First-principles data

[PBEsol on HSE06 geometries] rock-salt MgO, manganese atom occupying a magnesium lattice site (Mn_{Mg}), charge +2, spin 3/2, about Oh symmetry, nucleus: O with 6 Mg at 2.09 to 2.12 Å, 3.62 Å from the atom with the most spin, mean of 8 alike: ¹⁷O hyperfine coupling (Axx + Ayy + Azz)/3 = -0.49 MHz, ¹⁷O anisotropic hfi parameter (A∥ − a)/2 = -0.29 MHz, ¹⁷O NQCC = -0.03 MHz, ∫(ρ↑ − ρ↓) dV over the atom's Voronoi cell = 0.003 electrons
[r²SCAN+rVV10//rev-vdW-DF2] AlH3(N(CH3)3) adsorbed on Al-terminated γ-TiAl(110) precovered with 3.7 N(CH3)2 per nm², 1.37 nm² cell (remark: the same calculation in rev-vdW-DF2 missed its lab check on clean surfaces; the layer rearranges into a higher form than its reference, and a lower one may exist; an adsorbed state may be short-lived; the slab's lower magnetic state isn't used): adsorption energy E_ads (negative = bound) = -1.60 eV, adsorption energy relative to that on the clean surface (positive = destabilized) = 0.56 eV
[HSE06] substitutional O on the site of a threefold N with three Ga neighbours, near an interface of Si3N4 on polar GaN, 1.1 Å into the GaN from interface 2, the N face, (000-1), of GaN against Si3N4 (remark: one site in one model; not checked against measurements): passivation energy relative to molecular O2 and N2, EF at GaN mid-gap, negative when exothermic = -4.29 eV
[r²SCAN ΔSCF] gallium zinc oxide (amorphous, 1 Ga per 1 Zn), nearest metal to an H on metal at interstitial H (charge -1) (remark: not checked against measurements; a learned potential made the glass; without the cell's charged background, about 0.2 eV higher per unit of positive charge; some sites include a lasting rearrangement of the glass; most sites probably have a lower form): average Ga 2p binding energy shift for 9 sites occupied by Ga, with respect to the Ga average in the defect-free film = -0.26 eV, lowest shift in Ga 2p core-electron binding energy (ΔCEBE) among 9 gallium sites, measured from the gallium mean in the defect-free film = -0.49 eV, Ga 2p core-level binding energy shift relative to the Ga average in the defect-free film (maximum over 9 sites where the atom is Ga) = 0.18 eV
[r2SCAN] wurtzite AlN in #186, titanium-zinc pair (Ti_{Al}–Zn_{Al}), in its lowest form at each charge (remark: not checked against measurements): lowest eigenvalue of the elastic dipole tensor in charge state 0 (positive for lattice expansion) = 6.1 eV, median of the three elastic dipole tensor eigenvalues for the defect with charge 0 (positive when the crystal tends to expand) = 9.3 eV, P1 in the 0 charge state (elastic dipole principal values ordered P1 ≥ P2 ≥ P3, positive for dilatation of the crystal) = 9.4 eV
[HSE06] an Al vacancy near the interface of pseudomorphic Al0.25Ga0.75N on GaN(0001), 6.1 Å into the Al0.25Ga0.75N from interface 2, the N face, (000-1), of GaN against Al0.25Ga0.75N, at a site bonded to 4 N (remark: one site in one model; the defect moves or rebonds away from this site; a broken-symmetry spin state; this method missed its lab check): disproportionation energy U_eff for 2 D^q → D^(q+1) + D^(q−1), q = +2 = 0.13 eV, disproportionation energy U_eff for 2 D^q → D^(q+1) + D^(q−1), q = +1 = -0.36 eV
[LDA] monoclinic (P21/c) ZrO2 with Ca on 6.25% of the cation sites and Nb on 12.5% of the cation sites, stress-free, one quasi-random Zr26Nb4Ca2O64 cell (remark: not checked against measurements): ΔE relative to the polar Pca2_1 phase = -52.1 meV per formula unit
[DD-PBE0 on HSE06 geometries] rutile SnO2, nitrogen-nitrogen pair (N_{O}–N_{O}), charge +1, spin 1/2, about C1 symmetry, nucleus: Sn with 5 O at 2.03 to 2.08 Å and 1 N at 2.13 Å, 2.13 Å from the atom with the most spin (remark: this charge is never the stable one; the isotropic part lacks core polarization): Fermi contact term of the ¹¹⁹Sn hyperfine interaction = 327 MHz, anisotropic part (A∥ − a)/2 of the ¹¹⁹Sn hyperfine interaction = 8.87 MHz